{"formula": "hexagonal NbCrAlC", "sg": "P-6m2", "case": "+1.6% biaxial strain in the (11-20) plane", "xc": "r²SCAN", "lattice strain Δd/d_0 of the (11-20) planes [%]": -0.910}
{"formula": "alpha-GeTe", "sg": "R3m", "case": "-0.5% biaxial strain in the (11-20) plane", "xc": "PBEsol", "lattice strain Δd/d_0 of the (11-20) planes [%]": 0.221}
{"formula": "Al2AsSb", "sg": "R3m", "case": "-1% biaxial strain in the (11-20) plane", "xc": "PBE", "lattice strain Δd/d_0 of the (11-20) planes [%]": 0.622}
{"formula": "trigonal Pt2Si3C3Sn2", "sg": "P3m1", "case": "+1.2% biaxial strain in the (11-20) plane", "xc": "rVV10", "lattice strain Δd/d_0 of the (11-20) planes [%]": -1.172}
{"formula": "rhombohedral Ga2Al2SbAs3", "sg": "R3m", "case": "+3% biaxial strain in the (11-20) plane", "xc": "PBEsol", "lattice strain Δd/d_0 of the (11-20) planes [%]": -1.593}
{"formula": "VMo2N3", "sg": "P-6m2", "case": "+2.4% biaxial strain in the (11-20) plane", "xc": "PBEsol", "lattice strain Δd/d_0 of the (11-20) planes [%]": -1.588}
{"formula": "rhombohedral ordered PbS0.5Te0.5", "sg": "R-3m", "case": "-0.5% biaxial strain in the (11-20) plane", "xc": "PBEsol", "lattice strain Δd/d_0 of the (11-20) planes [%]": 0.388}
{"formula": "trigonal Hf3Mo3C2N4", "sg": "P3m1", "case": "+1.5% biaxial strain in the (11-20) plane", "xc": "LDA", "lattice strain Δd/d_0 of the (11-20) planes [%]": -1.055}
{"formula": "TaSi2C3", "sg": "P3m1", "case": "-0.5% biaxial strain in the (11-20) plane", "xc": "PBE", "lattice strain Δd/d_0 of the (11-20) planes [%]": 0.247}
{"formula": "Cs2CuScCl6", "sg": "P-3m1", "case": "-1% biaxial strain in the (11-20) plane", "xc": "PBEsol", "lattice strain Δd/d_0 of the (11-20) planes [%]": 0.716}
{"formula": "trigonal InScO3", "sg": "P3m1", "case": "-1.2% biaxial strain in the (11-20) plane", "xc": "r²SCAN", "lattice strain Δd/d_0 of the (11-20) planes [%]": 1.191}
{"formula": "δ-Pd2Al3", "sg": "P-3m1", "case": "-1.5% biaxial strain in the (11-20) plane", "xc": "PBEsol", "lattice strain Δd/d_0 of the (11-20) planes [%]": 1.196}
{"formula": "trigonal AgCu", "sg": "P3m1", "case": "-0.75% biaxial strain in the (11-20) plane", "xc": "r²SCAN", "lattice strain Δd/d_0 of the (11-20) planes [%]": 0.861}
{"formula": "trigonal CoCuAl3", "sg": "P3m1", "case": "-2% biaxial strain in the (11-20) plane", "xc": "PBEsol", "lattice strain Δd/d_0 of the (11-20) planes [%]": 1.167}
{"formula": "rhombohedral InGaO3", "sg": "R3c", "case": "-1.5% biaxial strain in the (11-20) plane", "xc": "PBE", "lattice strain Δd/d_0 of the (11-20) planes [%]": 1.178}
{"formula": "trigonal Hg2Zn6S7Se", "sg": "P3m1", "case": "-1% biaxial strain in the (11-20) plane", "xc": "PBE", "lattice strain Δd/d_0 of the (11-20) planes [%]": 0.931}
{"formula": "FeNiTe2", "sg": "P-3m1", "case": "-1.2% biaxial strain in the (11-20) plane", "xc": "PBEsol", "lattice strain Δd/d_0 of the (11-20) planes [%]": 1.069}
{"formula": "Y3Sc2GaN6", "sg": "P3m1", "case": "+0.8% biaxial strain in the (11-20) plane", "xc": "PBEsol", "lattice strain Δd/d_0 of the (11-20) planes [%]": -0.537}
{"formula": "hexagonal LaCrGe3", "sg": "P63/mmc", "case": "+3% biaxial strain in the (11-20) plane", "xc": "PBE", "lattice strain Δd/d_0 of the (11-20) planes [%]": -1.452}
{"formula": "hexagonal Mg2Ni", "case": "+0.5% biaxial strain in the (11-20) plane", "xc": "PBEsol", "lattice strain Δd/d_0 of the (11-20) planes [%]": -0.323}
{"formula": "hexagonal AgIn", "sg": "P-6m2", "case": "+2% biaxial strain in the (11-20) plane", "xc": "PBEsol", "lattice strain Δd/d_0 of the (11-20) planes [%]": -3.535}
{"formula": "AlGaMgO4", "sg": "R3m", "case": "+1.2% biaxial strain in the (11-20) plane", "xc": "PBEsol", "lattice strain Δd/d_0 of the (11-20) planes [%]": -1.226}
{"formula": "hexagonal ordered Si0.5Ge0.5", "sg": "P63mc", "case": "-3% biaxial strain in the (11-20) plane", "xc": "PBEsol", "lattice strain Δd/d_0 of the (11-20) planes [%]": 1.953}
{"formula": "paraelectric LiNbO3", "case": "+1% biaxial strain in the (11-20) plane", "xc": "PBE", "lattice strain Δd/d_0 of the (11-20) planes [%]": -0.582}
{"formula": "trigonal InGa2N2As", "sg": "P3m1", "case": "-3% biaxial strain in the (11-20) plane", "xc": "PBEsol", "lattice strain Δd/d_0 of the (11-20) planes [%]": 2.576}
{"formula": "hexagonal MnMoN2", "sg": "P-6m2", "case": "+2% biaxial strain in the (11-20) plane", "xc": "PBEsol", "lattice strain Δd/d_0 of the (11-20) planes [%]": -1.062}
{"formula": "trigonal Zr3CN2", "sg": "P-3m1", "case": "-1.5% biaxial strain in the (11-20) plane", "xc": "PBEsol", "lattice strain Δd/d_0 of the (11-20) planes [%]": 0.972}
{"formula": "hexagonal ScCo3B2", "sg": "P6/mmm", "case": "+0.75% biaxial strain in the (11-20) plane", "xc": "PBE", "lattice strain Δd/d_0 of the (11-20) planes [%]": -0.501}
{"formula": "hexagonal MnSe", "sg": "P63/mmc", "case": "+1.2% biaxial strain in the (11-20) plane", "xc": "PBEsol", "remark": "not the ground state", "lattice strain Δd/d_0 of the (11-20) planes [%]": -0.690}
{"formula": "trigonal MnZn4S5", "sg": "P3m1", "case": "-2.4% biaxial strain in the (11-20) plane", "xc": "PBE", "lattice strain Δd/d_0 of the (11-20) planes [%]": 2.277}
{"formula": "rhombohedral Hf2AuAl3", "sg": "R-3m", "case": "+2.4% biaxial strain in the (11-20) plane", "xc": "LDA", "lattice strain Δd/d_0 of the (11-20) planes [%]": -1.413}
{"formula": "trigonal InGa2Al3N6", "sg": "P3m1", "case": "-1.6% biaxial strain in the (11-20) plane", "xc": "PBEsol", "lattice strain Δd/d_0 of the (11-20) planes [%]": 1.202}